Simulation summary

| Compound | Symmetry | Theory | Lowest optical vibration at Γ [cm⁻¹] | Highest vibration at Γ, with the longitudinal shift [cm⁻¹] |
|---|---|---|---|---|
| SbSeI | #12 | r2SCAN+rVV10 | 42 | 218 |
| thallium tantalum bromide TlTaBr₆ | #15 | r2SCAN+rVV10 | 10 | 242 |
| BiCl₂F | #62 | r2SCAN+rVV10 | 35 | 471 |
| cesium zinc arsenide CsZnAs | #194 | r2SCAN+rVV10 | 44 | 261 |